With transition-state theory on optB88-vdW//r2SCAN+rVV10 (no better than guessing on published processes), we obtain for the initial uptake of MoCl5 with no inhibitor on bare Mo(110) versus amorphous Si2N2O with 1.7 NH2, 3.4 OH and 3.4 NH per nm² (gas-phase precursor at a pressure of 10 Pa) (remark: r2SCAN+rVV10 missed its lab check on sticking probabilities; first steps on ideal surfaces, not a film's selectivity; one patch of a glass that a learned potential made; the slab has a lower form; this approach missed its lab check on selectivity; uptake on Mo(110) may be too high) a log10 of the Mo(110)/Si2N2O uptake rate ratio at 250 °C of 0.0, a log10 of the Mo(110)/Si2N2O uptake rate ratio at 400 °C of 0.0 and a log10 of the Mo(110)/Si2N2O uptake rate ratio at 550 °C of 0.0.